- β-SiBr4, under biaxial strain of +1% in the (100) plane: r2SCAN+D3(BJ) directionally averaged hole effective mass (harmonic mean) 2.264 m₀, strain energy 0.202 meV/atom, mean in-plane stress σ∥ (positive = tensile) 0.143 GPa
- WMoS2Se2 [P-6m2]: PBE+D3(BJ) elastic stiffness coefficient c13 11.77 GPa, elastic stiffness coefficient c33 66.35 GPa, elastic stiffness coefficient c44 22.51 GPa
- RhCuAl4 [P4/mmm]: PBE unit cell dimension a 4.287 Å, lattice parameter c 5.488 Å, crystal density 4.518 g cm⁻³, avg. NN distance rNN 2.544 Å
- WMo3N4 [P2/m], -1.2% biaxial strain in the (010) plane: r²SCAN longest Mo bond length in the first coordination shell 2.176 Å, out-of-plane strain ε⊥ for the (010) orientation 0.926 %
- Mg3AsH3 [Pm-3m]: HSE06 calculated E_gap 2.76 eV
- chalcopyrite CdSiAs2: LDA softest optical mode frequency at q = 0 (negative if unstable) 47.61 cm-1
- AlB3N3P [Pmm2]: r2SCAN+D3(BJ) electron band mass 0.56 m₀
- K2MgSnF6 [Fm-3m], at 5 GPa: B3LYP calculated E_gap 5.60 eV